{"formula": "polar o-phase (Pca21) ZrO2 (011) film with 12 layers of metal ions and vacuum on both sides", "case": "bare slab, polar direction along c, face labels follow the polarization of the bulk-truncated structure", "xc": "r2SCAN+rVV10", "remark": "not checked against measurements; the film left that phase as it relaxed, and what it became depends on the search", "excess normal force per unit width per face along the 5.27 Å cell edge (positive in tension) [N/m]": -5.15, "excess stress per surface transverse to the 5.27 Å cell edge (positive values tensile) [N/m]": 10.75, "excess shear stress abs(σ12) per slab surface (axis 1 along the 5.27 Å lattice vector) [N/m]": 0.02}